Q: What does HSE06 give for orthorhombic Ca1 In1 Na1 Sb2 [Cmc21, orthorhombic]?
A: The calculated energy band gap is 0.5 eV.

Task: estimate the HSE06 result for rhombohedral O9 Sr3 W2 [R-3c, rhombohedral].
Answer: calculated energy band gap 5.0 eV